Simulation summary

1. reaction RuH2(PF3)4(g) + 1/2 O2(g) → Ru(s) + 4 PF3(g) + H2O(g): RPBE//rev-vdW-DF2 (remark: this method missed its lab check, putting depositions too far uphill) ΔE_elec of reaction -0.70 eV, reaction free energy at 200 °C with each gas at 1 bar -3.43 eV, reaction free energy at 300 °C with each gas at 1 bar -3.98 eV, reaction free energy at 400 °C with each gas at 1 bar -4.51 eV
2. reaction Mo(PhMe)2(g) + 22 (CH3)2NNH2(g) → Mo(s) + 22 HN(CH3)2(g) + 14 HCN(g) + 8 NH3(g): RPBE//rev-vdW-DF2 (remark: this method missed its lab check, putting depositions too far uphill) ΔE_elec of reaction -10.25 eV, reaction free energy at 200 °C with each gas at 1 bar -28.81 eV, reaction free energy at 300 °C with each gas at 1 bar -32.34 eV, reaction free energy at 400 °C with each gas at 1 bar -35.86 eV